PBEsol run on Ti₂MoGe₂Si₄ [C222] (remark: without LO-TO splitting) finished: highest zone-center phonon frequency = 406 cm⁻¹
HSE06 run on (010)-oriented Ga₃Al₂NP₄ surface [Cm], film thickness 3.7 Å finished: ionization potential = 6.39 eV
PET-OMAD-S (machine-learned potential) run on calcium lanthanum platinum silicide CaLaPtSi [Pm] finished: formation energy = -0.91 eV per atom
SevenNet-0 (machine-learned potential) run on LiNb2O4 [Pnnm], neutral Li vacancy, 28-atom cell, from the pure elements finished: formation energy = 2.94 eV
LDA run on vanadium iron germanide V₂Fe₃Ge [P6₃/mmc] finished: density of states within about 0.4 eV of the Fermi level = 1.166 states/eV per atom, spin polarisation near the Fermi level = 8.46 %, largest spin moment on one atom = 1.605 μB
HSE06 run on Sc₂BiSbO₈ [Cmmm] finished: calculated band gap = 2.15 eV
r²SCAN run on Sc₂Nb₂Fe₂SiGe₃ [Cm] finished: density = 6.655 g/cm³, mean distance to the nearest neighbour = 2.446 Å, lattice constant a = 9.949 Å, lattice constant b = 3.812 Å, lattice constant c = 9.423 Å, β of the conventional cell = 117.8 °
optPBE-vdW run on lanthanum nickel aluminum germanide La₂NiAl₄Ge₂ [I4/mmm], calcium substitutional on lanthanum, 1-in-8 replacement finished: density of states within about 0.4 eV of the Fermi level = 0.453 states/eV per atom
HSE06 run on bismuth oxyselenide (Bi₂O₂Se) [I4/mmm], indium substitutional on bismuth, 10% In substitution finished: lattice constant a = 3.857 Å, lattice constant c = 12.23 Å, mean distance from the doped site to its 4 nearest neighbours = 2.265 Å, change in volume per atom = -1.075 %
r²SCAN run on lanthanum iridium oxide LaIr₂O₆ [P3̄1m], neutral oxygen vacancy, 27 atoms/cell finished: largest shift of a host atom = 0.178 Å
HSE06 run on ScPd₂Zn₃ intermetallic [P6/mmm] finished: bulk modulus = 115 GPa
r²SCAN run on CoNiAl₆ intermetallic [R3m] finished: lattice constant a = 2.766 Å, lattice constant c = 52.01 Å, density = 4.041 g/cm³, mean distance to the nearest neighbour = 2.615 Å, shortest distance between two atoms = 2.437 Å
PBEsol run on chalcopyrite copper aluminium diselenide, boron substitutional on copper, 1-in-8 replacement (remark: doubtful) finished: net spin moment of the cell = 0.376 μB, largest spin moment on one atom = 0.052 μB
r²SCAN run on Ca2CoNaN [P4/mmm] finished: lattice constant a = 5.181 Å, lattice constant c = 3.589 Å, density = 3.035 g/cm³, mean distance to the nearest neighbour = 2.384 Å, mean distance from Ca to its 2 nearest neighbours = 2.591 Å
PET-OMat-S (machine-learned potential) run on VFeRh₁₄ intermetallic [P4/mmm], neutral rhodium vacancy (site 4 of 5), 32 atoms per supercell, pure elements as reference finished: formation energy = 2.24 eV
GAM run on V₂W₃C₂N₃ [P3m1], molybdenum substitutional on tungsten (site 3 of 3), 1-in-12 replacement (remark: doubtful: it includes the strain energy of another functional's geometry) finished: substitution energy = -0.29 eV
PBEsol run on MgSc2Ir [P4/mmm], (110) surface, 8.8 Å film finished: work function = 3.62 eV
HSE06 run on LaYBi₂ intermetallic [R3̄m] finished: density of states within about 0.2 eV of the Fermi level = 0.096 states/eV per atom
HSE06 run on MnVP2O8F2 [P-1], neutral P vacancy, 28-atom cell (remark: doubtful) finished: calculated widest gap near the Fermi level = 1.111 eV, calculated gap between filled and empty levels = 1.099 eV, net spin moment of the cell = 3 μB, largest spin moment on one atom = 2.460 μB
HSE06 run on (112̄0)-oriented Na₂TiTeO₆ surface [R3̄], film thickness 5.4 Å finished: surface energy = 0.80 J/m²
HSE06 run on La3V2N6 [I4/mmm], (101) surface, 3.8 Å film (remark: doubtful: it includes the strain energy of another functional's geometry) finished: surface energy = 1.17 J/m²
vdW-DF-cx run on CoAl₃ intermetallic [Cmcm] finished: density of states within about 0.4 eV of the Fermi level = 0.313 states/eV per atom
PBEsol run on CaMg₅Sc₄ intermetallic [P4/mmm], neutral magnesium vacancy (site 2 of 3), 40 atoms/cell finished: density of states within about 0.4 eV of the Fermi level = 1.109 states/eV per atom
HSE06 run on scandium silver germanide Sc₃Ag₄Ge₂ [P31m], neutral silver vacancy (12-fold site), 27 atoms/cell finished: density of states within about 0.4 eV of the Fermi level = 0.400 states/eV per atom
LDA run on zirconium titanium nickel germanide ZrTiNi₂Ge₂ [P4̄m2] finished: energy of mixing from TiNiGe and ZrNiGe in the F-43m structure = 20.66 meV/atom
PBEsol run on In7GaAsSb7 [P1] finished: lattice constant a = 4.541 Å, lattice constant b = 4.541 Å, lattice constant c = 29.74 Å
r²SCAN+SOC run on Au₆Zn₈Ga intermetallic [R3̄] finished: volume = 17.1 Å³ per atom
HSE06 run on magnesium mercury zinc sulfide Mg₂HgZnS₄ [P3m1], (112̄0) surface, film thickness 9.9 Å finished: surface energy = 0.42 J/m²
r²SCAN+D3(BJ) run on HfZr2S3Se3 [Cm] finished: lattice constant a = 19.28 Å, lattice constant b = 3.713 Å, lattice constant c = 6.019 Å, density = 5.349 g/cm³, mean distance to the nearest neighbour = 2.588 Å, β of the conventional cell = 90.01 °
PBEsol run on Nb₄ZnC₂P [P6̄m2], gold substitutional on zinc, 1-in-4 replacement finished: density of states within about 0.4 eV of the Fermi level = 0.330 states/eV per atom
PBEsol+D3(BJ) run on Mg₂Cd₃SSe₄ [Imm2], arsenic substitutional on selenium (next to 1 Cd and 3 Mg), 1-in-12 replacement finished: net spin moment of the cell = 0.999 μB, largest spin moment on one atom = 0.274 μB
HSE06 run on scandium copper selenide ScCuSe₂, (110) slab, ca. 11 Å thick, in the ordered crystal's own setting finished: calculated band gap = 1.76 eV